First-principles data

r²SCAN run on intermetallic Mn2IrAl (P1) finished: magnetic moment = 0.0 μ_B/atom
r²SCAN+rVV10 run on BeZnSnAs2Po (P3m1) finished: magnetic moment = 0.0 μ_B/atom
r²SCAN run on yttrium zinc molybdenum oxide (YZn2MoO6) (R-3m) finished: average volume per atom = 12 A^3/atom
r²SCAN run on LiTaSi2N4 (P63/mmc) finished: average volume per atom = 10 A^3/atom
r²SCAN run on strontium cobalt manganese nitride (SrCoMnN2) (C2) finished: density ρ = 5.52 g/cm³, formation energy with respect to competing phases = 119 meV per atom, E_coh = 4.42 eV per atom
r²SCAN+U run on TiRuO4 (Cc) finished: average volume per atom = 11 A^3/atom
r²SCAN run on GeO2(201) surface (P2_1/c) finished: surface energy = 1.3 J m⁻²
r²SCAN run on intermetallic Mn3PdGa8(110) surface (P4/mmm) finished: surface energy = 1.1 J m⁻²
HSE06 run on aluminum tantalum oxide (AlTaO4) (I4_1md) finished: calculated band-gap energy = 4.3 eV
r²SCAN run on intermetallic Mn2NbAl(110) surface (Fm-3m) finished: electron work function = 4.3 eV
r²SCAN+rVV10 run on TiSeF8 (P2_1/c) finished: density ρ = 3.32 g/cm³, formation energy with respect to competing phases = -7 meV per atom, E_coh = 4.22 eV per atom
r²SCAN run on niobium vanadium oxide (Nb7V2O9) (P4/mmm) finished: formation energy from the elements = -2.2 eV per atom
r²SCAN+U run on CuFeRh2O5 (P63/mmc) finished: formation energy from the elements = -1.1 eV per atom
HSE06 run on ZnGe4(NH3)2S9 (I2_12_12_1) finished: formation energy from the elements = -0.4 eV per atom
r²SCAN+rVV10 run on CdCo3S4 (P3m1) finished: maximum local magnetic moment = 2.27 μB, saturation magnetization = 0.00 T, energetic preference for ferromagnetism over the lowest-lying alternative ordering = -140 meV per magnetic atom
r²SCAN run on BaHf15O31 (P1) finished: modulus of elasticity in shear = 84 GPa, E-modulus = 220 GPa
r²SCAN run on V3SnSb2 (P21/m), (11-2) surface finished: surface energy = 0.7 J m⁻²
r²SCAN+rVV10 run on MoSn3As6 (P21) finished: density ρ = 6.89 g/cm³, formation energy with respect to competing phases = 68 meV per atom, E_coh = 3.56 eV per atom, N(EF) = 0.28 per eV per atom
G₀W₀@HSE06 run on Cs2PbCdO4 (I-4) finished: lowest direct QP gap from one-shot GW starting from HSE06 = 3.19 eV, excess of the smallest direct quasiparticle bandgap over the fundamental one in one-shot GW from HSE06 = 0.00 eV
r²SCAN run on TaSbAs(20-1) surface (C2/m) finished: surface energy = 0.6 J m⁻²
r²SCAN+rVV10 run on Cu5AlO3S (P4mm) finished: average volume per atom = 11 A^3/atom
r²SCAN run on potassium cobalt oxide (K2CoO3) (Cmcm) finished: density ρ = 2.86 g/cm³, formation energy with respect to competing phases = 31 meV per atom, E_coh = 3.96 eV per atom
r²SCAN run on intermetallic FeNi2Pt2 (P4/m) finished: formation energy from the elements = -0.2 eV per atom
r²SCAN run on intermetallic Sc16ZnGa7Al8 (Fm-3m) finished: bulk modulus K = 82 GPa